DFT results

According to GW (G0W0 from r2SCAN), BaLu2ZnO5 (Pnma) (start: r²SCAN) has a calculated band gap of 5.15 eV.

According to DFT-HSE06, CaUO$_{3}$ (Pnma, orthorhombic) has a calculated band gap of 2.50 eV.